Calculated properties

formula  system  method  remark  result
the reaction CH3OH* → CH3* + OH* on Si-terminated C49-TiSi2(021) (axes a < c < b)  -  RPBE//rev-vdW-DF2  a structure isn't fully relaxed; a lower path, on which other bonds change too, may exist  activation energy (Ea) relative to the adsorbed reactant state 0.81 eV; energy of the activated complex relative to the reactant in the gas phase 0.76 eV
unimolecular decomposition PdOBr⁻ → O + PdBr⁻ in vacuum  -  ωB97M-V//ωB97X-D3(BJ)  not checked against measurements  fragmentation energy at 0 K 3.44 eV
substrate-free Hf0.5Zr0.5O2 film with a thickness of 6 cation layers, cut parallel to the (001) plane of the polar Pca21 crystal  2 F in place of one O at a substitution density of 1 per 26 Å² on each surface, polar axis [001], Hf and Zr occupying alternate planes, face polarity assigned from the original cut  PBEsol on r²SCAN+rVV10 geometries  not checked against measurements  energy of the uncleaved crystal above the bulk monoclinic phase (space group P21/c) 55.8 meV per cation
hydroxylated m-ZrO2(-111) surface (4.5 bridging OH/nm²)  MoCl5 adsorbed on a full inhibitor layer of butanethiol (bound by BuSH + OH* → C4H9S* + H2O; 3.0 per nm²), lateral cell area 1.33 nm², under 10 Pa of gas  transition-state theory on rev-vdW-DF2//r²SCAN+rVV10  not checked against measurements; with estimated vibrations  log10 θ_mol,eq (fractional, non-reactive) at 400 °C 0.0